Simulation summary

Calculations on Fr₂PuCl₆ [P3̄m1] with r2SCAN+rVV10 yield a site moments (Pu) of 3.86 μB.
With r²SCAN, we obtain for FrCuF₅ [Immm] an electrons per atom (filled shells, Cu 3d) of 8.6, a band centre from the valence band top (filled shells, Cu 3d) of -3.98 eV, an electrons per atom (filled shells, F 2p) of 5.5 and a band centre from the valence band top (filled shells, F 2p) of -1.75 eV.